Calculated properties

| compound | symmetry | case | functional | energy relative to the unstrained cell [meV/atom] | mean in-plane stress, positive in tension [GPa] |
|---|---|---|---|---|---|
| GeHf2O8Zr | P2/m | (001) biaxial strain, ε = -1.5% | MACE-MPA-0 (machine-learned potential) | 4.584 | -4.034 |